Calculated properties

hybrid DFT (HSE06) run on zinc blende boron nitride, H at an interstitial site paired with a substitutional Mg impurity at the B site, charge -1, spin 1/2, about C3v symmetry, nucleus: N with 4 B at 1.54 to 1.61 Å, 1.83 Å from the atom with the most spin, mean of 3 alike (remark: this charge is never the stable one) finished: principal ¹⁴N hyperfine value (smallest in size) = 20.7 MHz, principal ¹⁴N hyperfine value (middle in size) = 21.0 MHz, principal ¹⁴N hyperfine value (largest in size) = 30.0 MHz, core-polarization part of the isotropic ¹⁴N hyperfine coupling = -2.33 MHz
hybrid DFT (HSE06) run on alpha-gallium mononitride, substitutional Mn impurity at the Ga site paired with a substitutional Al impurity at the Ga site, charge 0, spin 2, about Cs symmetry, nucleus: N with 1 Al at 1.87 Å, 2 Ga at 1.94 Å and 1 Mn at 2.02 Å, 2.02 Å from the atom with the most spin finished: principal ¹⁴N hyperfine value (smallest in size) = 1.36 MHz, principal ¹⁴N hyperfine value (middle in size) = 2.63 MHz, principal ¹⁴N hyperfine value (largest in size) = 3.98 MHz, core-polarization part of the isotropic ¹⁴N hyperfine coupling = -0.47 MHz
hybrid DFT (HSE06) run on β-Si3N4 (P63/m), Pd on Si's site, charge -3, spin 1/2, about C1 symmetry, nucleus: N with 3 Si at 1.68 to 2.12 Å and 1 Pd at 2.06 Å, 2.06 Å from the atom with the most spin finished: principal ¹⁴N hyperfine value (smallest in size) = -0.89 MHz, principal ¹⁴N hyperfine value (middle in size) = -1.36 MHz, principal ¹⁴N hyperfine value (largest in size) = 5.23 MHz, core-polarization part of the isotropic ¹⁴N hyperfine coupling = -1.11 MHz
hybrid DFT (HSE06) run on hexagonal lanthanum sesquioxide (P-3m1), substitutional N impurity at the O site paired with a substitutional N impurity at the O site, charge +3, spin 1/2, on the O site with 4 La at a mean 2.39 Å and the O site with 4 La at a mean 2.39 Å, about Ci symmetry, nucleus: N with 1 N at 1.18 Å and 4 La at 2.58 to 2.99 Å, part of the defect and with the most spin, mean of 2 alike finished: principal ¹⁴N hyperfine value (smallest in size) = -15.9 MHz, principal ¹⁴N hyperfine value (middle in size) = -16.5 MHz, principal ¹⁴N hyperfine value (largest in size) = 51.7 MHz, core-polarization part of the isotropic ¹⁴N hyperfine coupling = -21.7 MHz
hybrid DFT (HSE06) run on sinoite (disilicon dinitride oxide), substitutional vanadium impurity at the Si site, charge -2, spin 3/2, about C1 symmetry, nucleus: N with 2 Si at 1.65 Å and 1 V at 2.05 Å, 2.05 Å from the atom with the most spin finished: principal ¹⁴N hyperfine value (smallest in size) = -2.64 MHz, principal ¹⁴N hyperfine value (middle in size) = -3.47 MHz, principal ¹⁴N hyperfine value (largest in size) = -3.57 MHz, core-polarization part of the isotropic ¹⁴N hyperfine coupling = -0.20 MHz
hybrid DFT (HSE06) run on monoclinic gallium sesquioxide, substitutional N impurity at the O site paired with a substitutional Li impurity at the Ga site, charge +1, spin 1, on the Ga site with 4 O at a mean 1.84 Å and the O site with 3 Ga at a mean 1.91 Å, about C1 symmetry, nucleus: N with 1 O at 1.27 Å, 1 Ga at 2.20 Å and 1 Li at 2.36 Å, part of the defect and with the most spin finished: principal ¹⁴N hyperfine value (smallest in size) = -9.91 MHz, principal ¹⁴N hyperfine value (middle in size) = 46.3 MHz, principal ¹⁴N hyperfine value (largest in size) = 53.9 MHz, core-polarization part of the isotropic ¹⁴N hyperfine coupling = -38.0 MHz